Simulation summary

1. CpH adsorbed on Al-terminated Al3Ti(110): rev-vdW-DF2 (remark: this method missed its lab check on binding energies) ΔG_ads (harmonic approximation, 200 °C, 10 Pa) 0.46 eV, ΔG_ads (harmonic approximation, 300 °C, 10 Pa) 0.72 eV, ΔG_ads (harmonic approximation, 400 °C, 10 Pa) 0.98 eV
2. CH3C(O)CHCCH2 adsorbed on the Si-terminated NiSi2(111) surface: rev-vdW-DF2 (remark: this method missed its lab check on binding energies) ΔG_ads (harmonic approximation, 200 °C, 10 Pa) -1.22 eV, ΔG_ads (harmonic approximation, 300 °C, 10 Pa) -0.89 eV, ΔG_ads (harmonic approximation, 400 °C, 10 Pa) -0.57 eV
3. CH3C(O)CHCCH2/PtSi(011), Si-terminated, axes b < a < c: optB88-vdW//rev-vdW-DF2 (remark: the same calculation in rev-vdW-DF2 missed its lab check on binding energies) ΔG_ads (harmonic approximation, 200 °C, 10 Pa) -1.74 eV, ΔG_ads (harmonic approximation, 300 °C, 10 Pa) -1.42 eV, ΔG_ads (harmonic approximation, 400 °C, 10 Pa) -1.10 eV
4. MoI4 adsorbed on Si-terminated hexagonal MoSi2(10-11): r²SCAN+rVV10//rev-vdW-DF2 (remark: the same calculation in rev-vdW-DF2 missed its lab check on binding energies; the surface itself rearranges) ΔG_ads (harmonic approximation, 200 °C, 10 Pa) -2.11 eV, ΔG_ads (harmonic approximation, 300 °C, 10 Pa) -1.81 eV, ΔG_ads (harmonic approximation, 400 °C, 10 Pa) -1.50 eV
5. SiBr3Cl adsorbed on the Si-terminated TaSi2(10-12) surface: rev-vdW-DF2 (remark: this method missed its lab check on binding energies) ΔG_ads (harmonic approximation, 200 °C, 10 Pa) 0.80 eV, ΔG_ads (harmonic approximation, 300 °C, 10 Pa) 1.06 eV, ΔG_ads (harmonic approximation, 400 °C, 10 Pa) 1.32 eV
6. C2H4* on Al/Ni-terminated NiAl(110): optB88-vdW//rev-vdW-DF2 (remark: the same calculation in rev-vdW-DF2 missed its lab check on binding energies) ΔG_ads (harmonic approximation, 200 °C, 10 Pa) 0.73 eV, ΔG_ads (harmonic approximation, 300 °C, 10 Pa) 0.96 eV, ΔG_ads (harmonic approximation, 400 °C, 10 Pa) 1.19 eV
7. cyclo[CH(CH(CH3)2)CH2CH2CH(CH3)CH2CH2] adsorbed on Ru(10-11): optB88-vdW//rev-vdW-DF2 (remark: the same calculation in rev-vdW-DF2 missed its lab check on binding energies) ΔG_ads (harmonic approximation, 200 °C, 10 Pa) -0.19 eV, ΔG_ads (harmonic approximation, 300 °C, 10 Pa) 0.07 eV, ΔG_ads (harmonic approximation, 400 °C, 10 Pa) 0.33 eV
8. TaCl5 adsorbed on Al-terminated Al3Ta(110): rev-vdW-DF2 (remark: this method missed its lab check on binding energies) ΔG_ads (harmonic approximation, 200 °C, 10 Pa) -0.93 eV, ΔG_ads (harmonic approximation, 300 °C, 10 Pa) -0.66 eV, ΔG_ads (harmonic approximation, 400 °C, 10 Pa) -0.39 eV
9. HCN/IrSi(011), Si-terminated, axes b < a < c: rev-vdW-DF2 (remark: this method missed its lab check on binding energies) ΔG_ads (harmonic approximation, 200 °C, 10 Pa) -0.03 eV, ΔG_ads (harmonic approximation, 300 °C, 10 Pa) 0.22 eV, ΔG_ads (harmonic approximation, 400 °C, 10 Pa) 0.48 eV
10. Al(C2H5)3 adsorbed on Al/Ir-terminated IrAl(110): r²SCAN+rVV10//rev-vdW-DF2 (remark: the same calculation in rev-vdW-DF2 missed its lab check on binding energies; a bond is so stretched that an adsorbate may be little more than its pieces; some starts fell apart, so it may be short-lived) ΔG_ads (harmonic approximation, 200 °C, 10 Pa) -0.87 eV, ΔG_ads (harmonic approximation, 300 °C, 10 Pa) -0.57 eV, ΔG_ads (harmonic approximation, 400 °C, 10 Pa) -0.28 eV
11. atomic Zn adsorbed on Mo(110): r²SCAN+rVV10//rev-vdW-DF2 (remark: the same calculation in rev-vdW-DF2 missed its lab check on binding energies) ΔG_ads (harmonic approximation, 200 °C, 10 Pa) -0.95 eV, ΔG_ads (harmonic approximation, 300 °C, 10 Pa) -0.75 eV, ΔG_ads (harmonic approximation, 400 °C, 10 Pa) -0.55 eV
12. HN(CH3)2 adsorbed on W(110): r²SCAN+rVV10//rev-vdW-DF2 (remark: the same calculation in rev-vdW-DF2 missed its lab check on binding energies) ΔG_ads (harmonic approximation, 200 °C, 10 Pa) -0.27 eV, ΔG_ads (harmonic approximation, 300 °C, 10 Pa) -0.01 eV, ΔG_ads (harmonic approximation, 400 °C, 10 Pa) 0.24 eV
13. C2H4 adsorbed on Si/Ti-terminated C54-TiSi2(131) (axes a < b < c): RPBE//rev-vdW-DF2 (remark: the same calculation in rev-vdW-DF2 missed its lab check on binding energies) ΔG_ads (harmonic approximation, 200 °C, 10 Pa) 0.64 eV, ΔG_ads (harmonic approximation, 300 °C, 10 Pa) 0.90 eV, ΔG_ads (harmonic approximation, 400 °C, 10 Pa) 1.17 eV
14. CH2CHCCH* on Al/Rh-terminated RhAl(110): r²SCAN+rVV10//rev-vdW-DF2 (remark: the same calculation in rev-vdW-DF2 missed its lab check on binding energies) ΔG_ads (harmonic approximation, 200 °C, 10 Pa) -1.24 eV, ΔG_ads (harmonic approximation, 300 °C, 10 Pa) -0.93 eV, ΔG_ads (harmonic approximation, 400 °C, 10 Pa) -0.64 eV
15. Rh(acac)3 adsorbed on Si-terminated MnP-type RhSi(011) (axes b < a < c), acac: acetylacetonate: r²SCAN+rVV10//rev-vdW-DF2 (remark: the same calculation in rev-vdW-DF2 missed its lab check on binding energies) ΔG_ads (harmonic approximation, 200 °C, 10 Pa) -0.44 eV, ΔG_ads (harmonic approximation, 300 °C, 10 Pa) -0.08 eV, ΔG_ads (harmonic approximation, 400 °C, 10 Pa) 0.27 eV
16. MeCpH adsorbed on Ir(111), MeCpH: 1-methylcyclopentadiene: optB88-vdW//rev-vdW-DF2 (remark: the same calculation in rev-vdW-DF2 missed its lab check on binding energies) ΔG_ads (harmonic approximation, 200 °C, 10 Pa) -0.91 eV, ΔG_ads (harmonic approximation, 300 °C, 10 Pa) -0.60 eV, ΔG_ads (harmonic approximation, 400 °C, 10 Pa) -0.30 eV
17. CH3CHNCH3 adsorbed on the Al-terminated RuAl(100) surface: r²SCAN+rVV10//rev-vdW-DF2 (remark: the same calculation in rev-vdW-DF2 missed its lab check on binding energies) ΔG_ads (harmonic approximation, 200 °C, 10 Pa) 0.03 eV, ΔG_ads (harmonic approximation, 300 °C, 10 Pa) 0.32 eV, ΔG_ads (harmonic approximation, 400 °C, 10 Pa) 0.60 eV
18. C2H4 adsorbed on the Si-terminated CoSi2(111) surface: r²SCAN+rVV10//rev-vdW-DF2 (remark: the same calculation in rev-vdW-DF2 missed its lab check on binding energies) ΔG_ads (harmonic approximation, 200 °C, 10 Pa) 0.17 eV, ΔG_ads (harmonic approximation, 300 °C, 10 Pa) 0.42 eV, ΔG_ads (harmonic approximation, 400 °C, 10 Pa) 0.67 eV
19. PF3* on Rh(111): RPBE//rev-vdW-DF2 (remark: the same calculation in rev-vdW-DF2 missed its lab check on binding energies) ΔG_ads (harmonic approximation, 200 °C, 10 Pa) 0.08 eV, ΔG_ads (harmonic approximation, 300 °C, 10 Pa) 0.33 eV, ΔG_ads (harmonic approximation, 400 °C, 10 Pa) 0.57 eV
20. Cu(dmap)2 adsorbed on Al-terminated θ-CuAl2(001), dmap: 1-dimethylamino-2-propoxide: r²SCAN+rVV10//rev-vdW-DF2 (remark: the same calculation in rev-vdW-DF2 missed its lab check on binding energies) ΔG_ads (harmonic approximation, 200 °C, 10 Pa) -3.08 eV, ΔG_ads (harmonic approximation, 300 °C, 10 Pa) -2.77 eV, ΔG_ads (harmonic approximation, 400 °C, 10 Pa) -2.47 eV
21. Ni(iPr-dad)2 adsorbed on Ni-terminated δ-Ni2Si(100) (axes b < a < c), iPr-dad: 1,4-diisopropyl-1,4-diazabutadiene: r²SCAN+rVV10//rev-vdW-DF2 (remark: the same calculation in rev-vdW-DF2 missed its lab check on binding energies; may include the slab's own magnetism) ΔG_ads (harmonic approximation, 200 °C, 10 Pa) -1.35 eV, ΔG_ads (harmonic approximation, 300 °C, 10 Pa) -1.02 eV, ΔG_ads (harmonic approximation, 400 °C, 10 Pa) -0.70 eV
22. SiCl2F2/RuSi(110) (CsCl-type, Ru/Si-terminated): r²SCAN+rVV10//rev-vdW-DF2 (remark: the same calculation in rev-vdW-DF2 missed its lab check on binding energies) ΔG_ads (harmonic approximation, 200 °C, 10 Pa) 0.78 eV, ΔG_ads (harmonic approximation, 300 °C, 10 Pa) 1.01 eV, ΔG_ads (harmonic approximation, 400 °C, 10 Pa) 1.25 eV
23. Al(N(CH3)2)(CH3)2 adsorbed on Al/Sc-terminated Al3Sc(111): optB88-vdW//rev-vdW-DF2 (remark: the same calculation in rev-vdW-DF2 missed its lab check on binding energies) ΔG_ads (harmonic approximation, 200 °C, 10 Pa) -0.19 eV, ΔG_ads (harmonic approximation, 300 °C, 10 Pa) 0.12 eV, ΔG_ads (harmonic approximation, 400 °C, 10 Pa) 0.42 eV
24. HCl adsorbed on Si-terminated NbSi2(10-12): r²SCAN+rVV10//rev-vdW-DF2 (remark: the same calculation in rev-vdW-DF2 missed its lab check on binding energies) ΔG_ads (harmonic approximation, 200 °C, 10 Pa) 0.73 eV, ΔG_ads (harmonic approximation, 300 °C, 10 Pa) 0.92 eV, ΔG_ads (harmonic approximation, 400 °C, 10 Pa) 1.11 eV